Calculated properties

Within vdW-DF-cx, Bi_Ge (next to 5 Ge and 5 W) in WGeSi (Amm2) (1 of 8 replaced) (remark: doubtful: it includes the strain energy of another functional's geometry) is found to have a substitution energy of 2.83 eV.